First-principles data

4H-SiC [P63mc], B on Si's site next to vanadium (V, which isn't a vacancy) on Si's site, 4H polytype, charge 0, on the Si site with 4 C at 1.89 to 1.90 Å and the Si site with 4 C at 1.88 to 1.89 Å, atom: C with 1 B at 1.82 Å, 1 V at 1.90 Å and 2 Si at 1.90 Å, 1.8 Å from the defect by DFT-r2SCAN => net Bader charge on C in the ground state -2.12 e, Bader charge difference Δq of C (defective minus pristine crystal) 0.61 e
hydroxylated monoclinic HfO2(-111) slab carrying 2.3 terminal OH groups, 2.3 bridging OH groups and 2.3 H2O molecules per square nanometer of surface, C atom (in C5H7O2; bonded to H and 2 C) of reacted acetylacetone (enol) (split into C5H7O2 (on Hf) and H (on O)), coverage = 0.76/nm2 by r2SCAN on r2SCAN+rVV10 geometries (remark: other products may be lower) => C Bader charge (ground state) 0.03 e, C Bader charge (core-hole state, incl. hole charge) -1.26 e, screening electrons gained by the adsorbate with the core hole (Bader count, which overstates charge transfer) 0.13